Simulation summary

| formula | space group | case | theory | remark | result |
|---|---|---|---|---|---|
| Au3Ge2 | P-1 | (100) surface, 9.8 Å film | DFT (LDA) | doubtful: it includes the strain energy of another functional's geometry | specific surface energy 0.98 J/m2 |
| Nb6Mo5Rh | Immm | (001) surface, 20.3 Å film | DFT-PBEsol | - | mean density of states in a window of roughly ±0.2 eV centred on EF 0.741 states/eV per atom |
| rhombohedral FrKI2 | R-3m, No. 166 | - | mBEEF | - | computed Eg^dir 4.517 eV |
| tetragonal Fe3Al5 | P4/mmm, No. 123 | - | hybrid DFT (HSE06) | - | mean density of states in a window of roughly ±0.2 eV centred on EF 0.200 states/eV per atom |
| triclinic La6Ge2AsTe3 | P-1, No. 2 | Ge_i^{×} center, 36-atom supercell, referenced to the pure elements | SevenNet-0 (machine-learned potential) | - | formation enthalpy 0.84 eV |
| Ru3RhPt2 | P3m1 | (11-20) surface, 5.4 Å film | HSE03 | - | mean density of states in a window of roughly ±0.2 eV centred on EF 1.159 states/eV per atom |
| orthorhombic Cs4Au2AsBi | Amm2, No. 38 | - | TM | - | computed maximum bandgap in the neighbourhood of the Fermi energy 0.963 eV; computed highest occupied to lowest unoccupied eigenvalue gap 0.963 eV |
| monoclinic Sr3In8Sn3 | C2/m, No. 12 | - | DFT (r2SCAN) | - | mean density of states in a window of roughly ±0.4 eV centred on EF 0.353 states/eV per atom |
| orthorhombic InGaS3 | Cmc21, No. 36 | two-dimensional crystal, 2 monolayers | MACE-MPA-0+D3(BJ) (machine-learned potential) | - | cleavage energy Ecl 0.35 J/m2 |
| orthorhombic WAg(100) | Cmme, No. 67 | t_film = 9.4 Å | DFT (LDA) | doubtful: it includes the strain energy of another functional's geometry | specific surface energy 2.29 J/m2 |
| Zr8N3O2 | C2/m | (110) surface, 11.0 Å film | rVV10 | doubtful: it includes the strain energy of another functional's geometry | specific surface energy 2.00 J/m2 |
| monoclinic RuCu8 | C2/m, No. 12 | - | DFT-PBEsol | - | mean density of states in a window of roughly ±0.4 eV centred on EF 0.716 states/eV per atom |